Task: estimate the r2SCAN+rVV10 result for Co1 Pt1 Si2 (space group P2₁) (remark: doubtful: it includes the strain energy of another functional's geometry).
Answer: heat of formation -0.36 eV per atom

Task: estimate the r²SCAN result for Cd3SeTe2 (space group P-6m2).
Answer: heat of formation -0.39 eV per atom

Task: estimate the PBEsol result for B1 Fe1 (space group Pnma) (-4.5% uniaxial deformation along [100]).
Answer: distance from Fe to its farthest first-shell neighbor 2.116 angstrom and ⟨ε⊥⟩ 1.836 %

Task: estimate the PBE result for a two-dimensional crystal of S4 Sn1 Ti1 (+3% equibiaxial in-plane strain).
Answer: mean nearest-neighbour distance 2.508 angstrom, thickness between the outermost atoms 2.808 angstrom, min. S–1NN distance 2.473 angstrom and distance from S to its farthest first-shell neighbor 2.660 angstrom

Q: What does PBE give for Al2 C4 Ta5 Ti1 (space group P3m1) (remark: doubtful: it includes the strain energy of another functional's geometry)?
A: The heat of formation is -0.64 eV per atom.

Q: What does LDA give for a two-dimensional crystal of Mo1 Te2 (-1.2% equibiaxial in-plane strain)?
A: The conduction band minimum below the vacuum level is 3.89 eV.

Task: estimate the PBEsol result for CoMnV2O7 (space group C2).
Answer: crystallographic density Dx 4.226 g/cm³, mean nearest-neighbour distance 1.775 angstrom, unit-cell edge length a 6.218 angstrom, b-axis lattice constant 8.449 angstrom, lattice constant c 5.025 angstrom and β (conventional cell) 102.7 °

Task: estimate the MACE-MPA-0 (machine-learned potential) result for Co1 Cu3 Ni2 (space group Pmmm) (-3% uniaxial deformation along [010]).
Answer: E(ε) − E(0) 3.451 meV per atom and uniaxial tensile stress (negative in compression) -3.050 GPa

Q: What does PBE give for Co6 Ga6 Pr1 (space group Immm)?
A: The V/N is 14.1 A^3/atom.

Task: estimate the PBE result for a two-dimensional crystal of ordered Bi₂Se₀.₅Te₂.₅ (remark: doubtful).
Answer: valence band maximum below the vacuum level 5.63 eV

Q: What does GFN1-xTB (tight binding) give for ordered Ge₀.₂₅Si₀.₇₅ (space group P3m1) (ε_biax = -1.2% in the (0001) plane)?
A: The V/N is 22.2 A^3/atom.

Task: estimate the PBE result for MnP-type FeAs (ε_biax = +2.4% in the (010) plane) (remark: doubtful).
Answer: electronic DOS in a window of about ±0.2 eV centered on the Fermi energy 0.233 states/eV per atom and E(ε) − E(0) 11.92 meV per atom